Calculated properties

rev-vdW-DF2 predicts that Ir(CH2CHCH2)2 adsorbed on Al/Ir-terminated IrAl(110) (remark: a bond is so stretched that an adsorbate may be little more than its pieces; some starts fell apart, so it may be short-lived) has a shortest bond from adsorbate Ir to surface Al of 2.40 Å, a shortest bond from adsorbate Ir to surface Ir of 2.65 Å, a shortest bond from adsorbate C to surface Ir of 2.17 Å, a longest C-C bond length within the adsorbate of 1.50 Å, a Ir-H bond length within the adsorbate of 1.95 Å and a C-H bond length within the adsorbate of 1.15 Å.